Simulation summary

r²SCAN gives an O atom (bonded to 2 In and 2 Ga; 2.75 Å from the defect) at an O vacancy holding one H (charge -1; as H on metal; the missing O was bonded to 1 In and 2 Ga; nearest metals Ga at 1.6 Å, In at 2.1 Å, Ga at 2.5 Å, Zn at 3.4 Å and In at 3.5 Å) in amorphous InGaZnO4 of low density (5.53 g/cm³) (remark: such values missed their lab check; a learned potential made the glass; metals trap two of the electrons, and in HSE06 such forms are almost never as stable as charge +1; includes a lasting rearrangement of the glass) an electric quadrupole coupling constant C_Q of the O-17 nucleus of 2.30 MHz and a quadrupolar asymmetry parameter η_Q of 0.33.